When a Ge dangling bond (backed by two Ge and one O) (charge 0; spin moment 1 μB; 0.8 Å into the Ge from the interface; nearest its centre are Ge at 0.0 Å, O at 1.8 Å and Ge at 2.5 Å) in a stack of GeO2 on (001)-oriented Ge is calculated with PBEsol on HSE06 geometries (remark: atoms' shifts narrowly missed their lab check; one small model of the interface), the initial-state contribution to the defect-induced Ge 2p binding-energy shift ΔE_B, averaged over 2 atoms at a distance of 4.2 Å from the defect center is 0.00 eV.